Simulation summary

The reaction Al-O + HBr → Al-Br + H-O of one molecule with one Al-O bond in non-crystalline Al2O3 (product, from one representative scissile bond (1.74 Å) with the attacked Al centre bound to 4 O and the leaving-group O bound to 3 Al at 114° and 116° to the scissile bond) was studied in r2SCAN+rVV10 (remark: a learned potential made the glass; other bonds change too; the attacked bond doesn't fully break), where its Bader atomic charge Q of the attacked aluminum centre equals 2.48 e, its net Bader charge on the departing O equals -1.52 e, its atoms-in-molecules (AIM) net charge of the molecule's bromine equals -0.78 e and its Bader effective charge of the H atom that undergoes transfer equals 0.63 e.